Computed values

r2SCAN+U gives MgNiFe4O8 [C2/m] a highest phonon frequency of 711 cm-1, a mean phonon frequency of 372 cm-1, a Debye temperature of the mean phonon frequency of 713 K, a widest phonon gap of 10 cm-1, a zero point energy of 69.1 meV/atom and an isochoric specific heat at 298 K of 0.609 J/(g K). DFT (r2SCAN) predicts that ilmenite-type cadmium metagermanate has a mean phonon frequency (Cd) of 133 cm-1, a mean phonon frequency (Ge) of 276 cm-1 and a mean phonon frequency (O) of 472 cm-1. HSE06 with spin–orbit coupling predicts that electrons as charge carriers in thorium nitride fluoride [R-3m] has a highest power factor over relaxation time (300 K) of 17 ×10¹⁰ W/(m K² s), a highest power factor over relaxation time (600 K) of 32 ×10¹⁰ W/(m K² s) and a highest power factor over relaxation time (900 K) of 45 ×10¹⁰ W/(m K² s). r2SCAN with spin–orbit coupling gives electrons in Sc4In2O9 [P-3c1] a Seebeck coefficient at 900 K (doping 1e+18 per cm³) of -602 μV/K, a Seebeck coefficient at 900 K (doping 1e+19 per cm³) of -406 μV/K, a Seebeck coefficient at 900 K (doping 1e+20 per cm³) of -228 μV/K and a Seebeck coefficient at 900 K (doping 1e+21 per cm³) of -119 μV/K. HSE06 with spin–orbit coupling predicts that NbGa3 [I4/mmm] has a undoped Seebeck coefficient (a, 300 K) of 4 μV/K, a undoped Seebeck coefficient (a, 600 K) of 14 μV/K, a undoped Seebeck coefficient (a, 900 K) of 23 μV/K, a undoped Seebeck coefficient (c, 300 K) of -35 μV/K, a undoped Seebeck coefficient (c, 600 K) of -36 μV/K and a undoped Seebeck coefficient (c, 900 K) of -29 μV/K. DFT (r2SCAN) predicts that LaNbO4 [Cmc21] has a spontaneous polarisation of 47.0 μC/cm², a switching barrier upper bound of 40.9 meV/atom, a polar well depth upper bound of 40.9 meV/atom, an ideal switching field upper bound of 15.4 MV/cm and a non-polar reference's energy above the crystal of 40.9 meV/atom. HSE06 with spin–orbit coupling gives CdSnAsP [Cc] a undoped Seebeck coefficient with scattering by density of states (600 K) of -620 μV/K and a undoped Seebeck coefficient with scattering by density of states (900 K) of -403 μV/K. DFT (r2SCAN) predicts that Sr2PrSbO6 [P21/c] (at T = 600 K) has a cubic forces at classical thermal displacements percent of harmonic of 21, a four phonon percent of heat carrying phonons scattering of 20 and a tunnelling percent of conductivity of 39.